| formula | functional | remark | migration energy of the substitutional aluminum–rhodium vacancy complex along [001] [eV] | migration energy of the substitutional aluminum–rhodium vacancy complex along [1-30] [eV] | Em^[1-30] (Al interstitial/interstitialcy) [eV] |
|---|---|---|---|---|---|
| Al migration along the Σ5 (310)[001] symmetric tilt grain boundary in fcc Rh | PBEsol | the same calculation in r2SCAN missed its lab check | 0.96 | 0.96 | 2.12 |